formula	case	method	remark	oxygen-17 quadrupolar coupling C_Q [MHz]	quadrupolar asymmetry parameter η_Q
low-density non-crystalline InGaZnO4 (mass density 5.24 g/cm³)	O atom (bonded to 1 In, 1 Ga and 2 Zn; 3.42 Å from the defect) at an O vacancy holding one H (charge -1; as H on metal; the missing O was bonded to 1 Ga and 2 Zn; nearest metals Zn at 1.6 Å, Ga at 1.7 Å, Zn at 2.1 Å, Zn at 2.8 Å and Zn at 3.7 Å)	DFT-r2SCAN	such values missed their lab check; a learned potential made the glass; it may ionize in a larger cell; metals trap two of the electrons, and in HSE06 such forms are almost never as stable as charge +1	0.88	0.56